Calculated properties

Formula	Space group	System	Functional	ΔE_sub [eV]
VCr4Al	F-43m	Mn(Cr), 1 out of 16	DFT-r2SCAN	-0.20